| Formula | Space group | System | Functional | Remark | Result |
|---|---|---|---|---|---|
| Zr3Ti3Al2Si | P-62m | - | HSE06 hybrid DFT | - | V/N 18.5 Å3/atom |
| Mo₄W₅ | P3̄m1, trigonal | - | DFT (PBEsol) | - | mean density of states in a window of roughly ±0.2 eV centred on EF 0.508 states/eV per atom |
| ZrMoCN | P31m, trigonal | - | PET-OMAD-S (machine-learned potential) | - | E_f -0.62 eV atom⁻¹ |
| Co₂AuCu | P4/mmm, tetragonal | - | DFT-LDA | doubtful: it includes the strain energy of another functional's geometry | E_f 0.27 eV atom⁻¹ |
| K₃Li₃P₂ | R3̄m, rhombohedral | - | DFT (PBEsol) | - | V/N 25.9 Å3/atom |
| Ba₂V₂Se₂OF₂ | I4/mmm, tetragonal | - | DFT (PBEsol) | not the ground state; doubtful: it relaxed to a cell whose proportions differ from the given one's by over 8% | mean density of states in a window of roughly ±0.2 eV centred on EF 0.446 states/eV per atom; spin polarization near the Fermi level 16.00 %; GH 47.00 GPa; Hill-averaged Young's modulus 118.0 GPa; stiffness matrix element C11 164.3 GPa; stiffness matrix element C12 54.84 GPa |
| MgVO₃ | Cmcm, orthorhombic | - | r2SCAN+D3(BJ)-ATM | - | net spin moment 0.20 Bohr magnetons per atom |
| MgTiAuZn | F-43m | on the lattice of MgZrAuZn | MS-PBEl | - | mean density of states in a window of roughly ±0.2 eV centred on EF 0.512 states/eV per atom; mean Fermi speed 4.168 10⁵ m/s |
| Ti3WZn2 | P4/mmm | - | DFT (PBEsol) | - | phonon-limited in-plane resistivity ρab at 300 K 28.27 μΩ-cm; c-axis resistivity due to electron-phonon scattering at 300 K 82.42 μΩ-cm; EPC constant λ 0.400; electron mean free path (EMFP) at 300 K 3.817 nm |
| SrCaTe₂ | R3̄m, rhombohedral | - | r2SCAN meta-GGA | - | calculated direct band gap 2.952 eV |
| TiCo₃Ga₄ | P4/mmm, tetragonal | - | MACE-MPA-0 (machine-learned potential) | - | B0 155 GPa |
| AgCu | P4/nmm, tetragonal | - | PET-OMAD-S (machine-learned potential) | - | V/N 14.0 Å3/atom |